Simulation summary

formula  system  theory  remark  result
near-interfacial V_O defect with one F atom added, a-SiO2 on a-InGaZnO4  1.2 Å into the amorphous InGaZnO4 from interface 2  HISS  one site in one model; not checked against measurements  detachment energy of fluorine as a free atom, with the charge state staying at +1 5.77 eV; fluorine binding energy (positive when bound, relative to the free atom) for E_F at the bottom of the conduction band of amorphous InGaZnO4 4.51 eV
C on O's site with added F near the interface of amorphous Al2O3 on amorphous InGaZnO4  1.2 Å into the amorphous InGaZnO4 from interface 1  HISS  one site in one model; includes a wider rearrangement of the stack; not checked against measurements  detachment energy of fluorine as a free atom, with the charge state staying at +2 4.13 eV; detachment energy of fluorine as a free atom, with the charge state staying at +1 3.84 eV